Calculated properties

When the reaction MoO2Br2 → MoO2Br* + Br* on amorphous WO3 with an OH density of 4.1 nm⁻², as a model of native W oxide (lateral cell area: 1.46 nm²) is calculated with r2SCAN+rVV10 (remark: this method missed its lab check on barriers; a lower path may exist; a structure isn't fully relaxed; one patch of a glass that a learned potential made; the saddle may be that of another motion), the energy barrier with respect to the adsorbed state is 0.40 eV and the transition-state energy relative to the separated reactants is -0.39 eV.

When the reaction O-AlMe(OiPr)* + O3 → O-Al(OiPr)(OOOMe)* (oxidant's insertion; following O-H* + AlMe2(OiPr) → O-AlMe(OiPr)* + CH4; the grafted Al is bonded to one O and one OH of the surface) on hydroxylated alpha-Al2O3 (0001) surface with 15.3 bridging OH groups per square nanometre (1.37 nm² slab cell) is calculated with r2SCAN+rVV10 (remark: not checked against measurements; a barrierless path may exist; a higher saddle may lie on the way; a lower path may exist; one determinant describes ozone poorly; the saddle covers only a later part of the step; the saddle may be that of another motion), the forward barrier from the beginning of the reaction path is 0.12 eV, the transition-state energy relative to the separated reactants is -1.43 eV and the activation energy of the reverse reaction is 2.22 eV.